Crystal & Space group & System & observed & Theory & Remark & Result \\
\hline
Mo$_{3}$GaC$_{2}$ & #194 & - & - & r2SCAN & - & formation energy per atom -0.10 eV/atom \\
BaMoS$_{3}$ & #62 & - & - & r2SCAN & - & formation energy per atom -1.43 eV/atom \\
FeCoPd$_{4}$Be$_{6}$ & #123 & - & - & r2SCAN & - & shear modulus 93 GPa; elastic modulus 236 GPa \\
BiFeO3 & Pc & - & BiFeO3 (rhombohedral R3c): density 8.33 g/cm³ (powder, X-ray density, XRD Rietveld) & r2SCAN+U & - & volumetric mass density 7.45 g/cc \\
HfFeSi$_{3}$ & #71 & - & - & r2SCAN & - & volumetric mass density 7.37 g/cc; formation energy ΔE$_{cp}$ relative to the most competing phases 131 meV per atom; E$_{coh}$ per atom 5.39 eV/atom; density of states at the Fermi level 0.21 per eV per atom \\
Ni$_{7}$B & #12 & - & - & r2SCAN & the magnetic order is undecided & maximum local magnetic moment 0.83 μB; magnetization 0.45 T; spin polarization ratio at the Fermi energy (absolute value) 54 %; lowest energy among non-FM spin configurations, referenced to FM 0.0 meV per magnetic atom \\
chalcopyrite-ordered In$_{0.5}$Ga$_{0.5}$As & - & - & - & AFQMC on cohesion (with the RPA's size correction) & - & AFQMC cohesive energy 3.24 eV/atom; relative correlation contribution to the cohesive energy 50 % \\
Bi$_{2}$WO$_{7}$ & #7 & - & - & r2SCAN+rVV10 & - & V/N 13.2 A^3/atom \\
YZrO$_{2}$N & #12 & - & - & r2SCAN & - & formation energy per atom -3.05 eV/atom \\
Zn$_{2}$Ni$_{2}$O$_{5}$ & #8 & - & - & r2SCAN+U & the magnetic order is undecided & maximum local magnetic moment 1.65 μB; magnetization 0.17 T; spin polarization ratio at the Fermi energy (absolute value) 70 %; lowest energy among non-FM spin configurations, referenced to FM -13 meV per magnetic atom \\
CaAg2S2 & I41/amd & (211) surface & - & r2SCAN & - & surface energy per unit area 0.55 J/m^2 \\
CuSc$_{2}$Te$_{2}$F$_{4}$ & #63 & - & - & r2SCAN+rVV10 & - & volumetric mass density 4.53 g/cc; formation energy ΔE$_{cp}$ relative to the most competing phases 44 meV per atom; E$_{coh}$ per atom 5.12 eV/atom; density of states at the Fermi level 0.19 per eV per atom \\
Bi$_{2}$SiS$_{5}$ & #14 & - & - & r2SCAN+rVV10 & - & volumetric mass density 4.74 g/cc; formation energy ΔE$_{cp}$ relative to the most competing phases 31 meV per atom; E$_{coh}$ per atom 3.70 eV/atom \\
Al2O2(CO3) & P21/c & - & - & r2SCAN+rVV10 & - & magnetization M 0.00 μB/atom \\
AgBi2GaO5 & P4/nmm & - & - & r2SCAN+rVV10 & - & magnetization M 0.00 μB/atom \\
Y$_{2}$Pt$_{2}$Te$_{5}$ & #166 & - & - & r2SCAN+rVV10 & - & V/N 28.8 A^3/atom \\